| Compound | Symmetry | Case | Functional | Remark | Surface energy σ [J m⁻²] |
|---|---|---|---|---|---|
| PbVAsO6 | P312 | (11-20) surface, 10.0 Å film | LDA | doubtful: it includes the strain energy of another functional's geometry | 0.71 |